Simulation summary

Compound; Space group; Method; Energy gap E_g of the band structure used, at the HSE06+SOC level [eV]
ordered GaSb₀.₅P₀.₅; I4̄2d, #122; r²SCAN's bands fitted to HSE06's (with spin-orbit coupling); 1.52
AlSiS; R-3m; r²SCAN's bands fitted to HSE06's (with spin-orbit coupling); 1.47
ordered ZnTe₀.₂Se₀.₈; I4̄m2, #119; r²SCAN's bands fitted to HSE06's (with spin-orbit coupling); 1.76
Cu₂PbO₂; C2/c, #15; r²SCAN's bands fitted to HSE06's (with spin-orbit coupling); 1.57
MgAg₂SiTe₄; I4̄, #82; r²SCAN's bands fitted to HSE06's (with spin-orbit coupling); 1.59
Cd₂HgS₃; Cc, #9; r²SCAN's bands fitted to HSE06's (with spin-orbit coupling); 1.51
SiTeS; P2₁/c, #14; r²SCAN's bands fitted to HSE06's (with spin-orbit coupling); 2.88
AgLaOTe; P4/nmm, #129; r²SCAN's bands fitted to HSE06's (with spin-orbit coupling); 2.14